HSE12s predicts that the (11-20) surface of MoVTi₂C₄ (R3m) (7.5 Å film) (remark: doubtful: it includes the strain energy of another functional's geometry) has a surface energy of 3.31 J/m^2.

GGA-PBEsol gives C substituting for N in Mo3Ni2N (P4132) (1 in 4) a substitutional energy of 1.32 eV.

PET-OMat-S (machine-learned potential) gives MnFe2Ni3 (P4/mmm) a G_Hill of 76.52 GPa, a Hill-averaged Young's modulus of 196.9 GPa, a C11 of 269.5 GPa, a C12 of 22.30 GPa, a C13 of 149.8 GPa and a C33 of 277.6 GPa.

GGA-PBEsol predicts that the W_Si defect in Mg₂SiO₄ (Cmc2₁) (1 in 10) (remark: doubtful: the run may have ended in a false, metastable or unconverged electronic or spin state) has a total magnetization of the cell of 2 μ_B.

r²SCAN predicts that Ga₆PdNi₃Ca (Amm2) has an E_f of -0.46 eV/atom.

vdW-DF-cx gives the V_Se⁰ defect (site 3 of 3) in Zn₇SSe₆ (Imm2) (28-atom cell) a calculated width of the largest electronic gap close to E_F of 1.333 eV and a calculated electronic gap between occupied and empty levels of 1.333 eV.

rVV10 gives a (110)-oriented slab of BeGeN₂ (about 7 Å thick (on the ordered crystal's own axes), with Mg for the outermost Be) an E_vac − E_CBM of 3.35 eV.

r²SCAN gives a (10-10) film of CoPd (about 9 Å thick ({211} on the underlying cubic axes)) a calculated band gap E_g of 0.00 eV.

HSE predicts that the (100) surface of CuAgBaSb₂ (P4/nmm) (4.7 Å film) (remark: doubtful: it includes the strain energy of another functional's geometry) has a surface energy of 0.60 J/m^2.

r²SCAN gives a (311)-oriented slab of NiSi₂ (about 15 Å thick, with Sn for the outermost Si) a D(E) averaged from about 0.2 eV below to about 0.2 eV above E_F of 0.179 states/eV per atom.

r2SCAN+SOC gives the (100) surface of ZrPS (P4/nmm) (8.9 Å film) a work function φ of 4.30 eV.

DD-r2SCANH gives Ta₂ScYO₈ (C2) a calculated width of the largest electronic gap close to E_F of 6.078 eV and a calculated electronic gap between occupied and empty levels of 6.078 eV.

r²SCAN gives the (010) surface of YSeO₃F (P2₁/m) (7.0 Å film) a surface energy of 0.46 J/m^2.

r²SCAN gives the V_Sn⁰ defect (7-fold site) in Sn₄Pt₃ (R-3m) (28-atom cell) a mean outward relaxation of the nearest neighbours around the defect of -0.038 Å and a maximum host-atom displacement of 0.225 Å.

GGA-PBEsol gives the (110) surface of InAu₃Sb₂ (I4/mmm) (8.4 Å film) a work function φ of 4.41 eV.

r2SCAN+SOC predicts that the (101) surface of AgSr₂ (I4/mcm) (13.2 Å film) has a D(E) averaged from about 0.2 eV below to about 0.2 eV above E_F of 0.804 states/eV per atom.

HSE predicts that the (101) surface of FeTa₅ (P4/mmm) (6.0 Å film) has a net magnetic moment μ of 0.31 μB/atom.

MS0 predicts that the (11-20) surface of HgLiRbF₆ (P312) (10.8 Å film) (remark: doubtful: it includes the strain energy of another functional's geometry) has a surface energy of 0.11 J/m^2.

GGA-PBEsol gives Zn₂Au₄LaMg (R-3m) a bulk modulus of 95 GPa.

r²SCAN gives a (100)-oriented slab of GaAuMg₆ (about 7 Å thick ({110} on the underlying tetragonal axes), with Al for the outermost Mg) (remark: doubtful) a D(E) averaged from about 0.2 eV below to about 0.2 eV above E_F of 0.526 states/eV per atom.

HSE predicts that a neutral Au vacancy in Sr2Au (Pnnm) (24-atom cell, Au-rich) (remark: doubtful: it includes the strain energy of another functional's geometry) has a defect formation energy of 1.53 eV.

HISS gives the (11-20) surface of HNiOCl (P6₃mc) (8.3 Å film) a net magnetic moment μ of 0.50 μB/atom.

HISS gives the (110) surface of CuPdHf₂ (P4/mmm) (6.9 Å film) a D(E) averaged from about 0.2 eV below to about 0.2 eV above E_F of 0.773 states/eV per atom.

PET-OMAD-S (machine-learned potential) gives the Liᵢ⁰ defect in Ge₅Si₅C₂ (P1) (48-atom cell, from the pure elements) a defect formation energy of -0.34 eV.